Computed values

* orthorhombic AuRbCsAs in #40: r2SCAN+rVV10 effective electron mass in the a direction 0.39 mₑ, electron effective mass along b 0.55 mₑ, electron effective mass along c 0.69 mₑ
* orthorhombic Dy₂RbCl₇ in #62: r2SCAN+rVV10 electron effective mass along b 0.90 mₑ, electron effective mass along c 1.5 mₑ, effective electron mass in the a direction 3.4 mₑ
* AgI4 in P1: r2SCAN+rVV10 electron effective mass along a direction 23° from [111̄] 0.26 mₑ, electron effective mass along a direction 22° from [111] 3.9 mₑ, electron effective mass along a direction 3° from [11̄0] 6.0 mₑ
* orthorhombic RbC₂N₂I₃ in #59: r2SCAN+rVV10 electron effective mass along b 0.78 mₑ, electron effective mass along c 2.4 mₑ, effective electron mass in the a direction 5.4 mₑ